DFT results

crystal; system; functional; remark; jump distance [Å]; largest shift in position of a glass atom from before to after the hop [Å]; single-hop migration barrier from the shallower site (coarser settings) [eV]; single-hop migration barrier from the deeper site (coarser settings) [eV]
amorphous Si:H at 10 at.% H concentration (cell composition H12Si108); one H2 molecule, at one cell's bottleneck, in a ring of 13 Si atoms, centred 1.4 Å from the nearest atom of the undisturbed glass, closest contact H to H 1.62 Å; r2SCAN+rVV10; "a learned potential made the glass; for the intact gas, which may also react with the glass"; 5.4; 0.1; 0.86; 0.87